BaYb(CN2)Cl2 [Cm] by r²SCAN shifted to the HSE06 gap + SOC -> theoretical absorption onset relative to the band gap 0.09 eV, direct absorption onset at α = 10 μm⁻¹ 2.71 eV, direct absorption coefficient at 589 nm 0.00 per μm, ideal solar cell efficiency for a 0.5 μm thick absorber with direct absorption only 13.0 %
LaAgAu [Immm] by DFT (r2SCAN) -> imaginary part of the dielectric constant due to interband transitions at 3 eV 4.4, imaginary part of the dielectric constant due to interband transitions at 5 eV 6.3